(110) chalcopyrite CdGeP2 surface [I-42d, #122] by RPBE → Ead of C using RPBE 3.18 eV
(10-12) FeCo4Ga surface [P3m1, #156], slab: large by RPBE → Ead of C using RPBE 1.64 eV, Ead of O using RPBE -0.17 eV, ΔE_C* − ΔE_O* (RPBE) 1.809 eV
Mn4C [Pm-3m], (100) surface by RPBE (remark: relaxed again to a volume 11% smaller than its try's) → Ead of C using RPBE 0.87 eV
(10-12) Cs6K3AlSb4 surface [P6_3/mmc, #194] by RPBE (remark: relaxed again to a volume 15% larger than its try's) → Ead of C using RPBE 4.19 eV
(0001) Re7B3 surface [P6_3mc, #186] by RPBE → Ead of C using RPBE 0.51 eV
(101) Fe5GaGe2 surface [I4/mmm, #139] by RPBE → Ead of C using RPBE 2.40 eV
(110) ZnPo surface [F-43m, #216] by RPBE (remark: relaxed again to a volume 8% larger than its try's) → Ead of C using RPBE 5.05 eV
(110) MoSi2-type Zr2Pd surface, slab: large by RPBE → Ead of C using RPBE 0.11 eV